{"formula": "tetragonal PbSnCdSe3", "sg": "I4mm, no. 107", "case": "at 8 GPa", "xc": "DFT-PBE", "electronic density of states near the Fermi level (within about 0.2 eV) [states/eV per atom]": 0.107}
{"formula": "NbMoN2", "sg": "Pmm2", "xc": "MACE-MPA-0 (machine-learned potential)", "compression modulus [GPa]": 393}
{"formula": "tetragonal ScNbO4 (scandium niobate)", "sg": "P-4m2, no. 115", "xc": "DFT-PBEsol", "remark": "without LO-TO splitting", "highest optical phonon frequency at Γ [cm^-1]": 656}
{"formula": "ScBN2", "sg": "R3", "xc": "PET-OMAD-S (machine-learned potential)", "V/N [Å3/atom]": 12}
{"formula": "orthorhombic Sc2CoZn4Pb4", "sg": "Pmm2, no. 25", "xc": "SevenNet-l3i5 (machine-learned potential)", "softest optical mode frequency at q = 0 (negative if unstable) [cm^-1]": 26.27}
{"formula": "tetragonal MoO2 (molybdenum dioxide)", "sg": "I41/amd, no. 141", "xc": "DFT (LDA)", "remark": "doubtful: the run may have ended in a false, metastable or unconverged electronic or spin state", "magnetization M [Bohr magnetons per atom]": 0.1}
{"formula": "3R-gallium selenide", "case": "+1% biaxial strain in the (0001) plane", "xc": "PBE+D3(BJ)", "strain energy Es [meV per atom]": 1.453, "mean in-plane normal stress in the tension-positive convention [GPa]": 1.060}
{"formula": "epsilon1-copper germanide", "sg": "Pmmn, no. 59", "case": "+1.2% shear strain between [001] and [100]", "xc": "PET-OMat-S (machine-learned potential)", "strain energy Es [meV per atom]": 0.249, "shear stress τ [GPa]": 0.531}